Simulation summary

[HSE06 with spin-orbit coupling where it matters, at 300 K] LuScN2 (R-3m): density of states effective mass for electrons mde with the HSE06 hybrid functional = 0.65 mₑ
[DFT (r2SCAN)] Ni3RuGe4 (Pm): V/N = 13.7 A^3/atom